Crystal, Symmetry, System, Theory, Remark, Total energy with respect to the P3m1 configuration with 50% unlike-atom pairs [meV per atom]
Pd2Te2SeS, P3m1, "38% unlike-species pairs, P3m1 ordering", r²SCAN, doubtful: it includes the strain energy of another functional's geometry, 13.39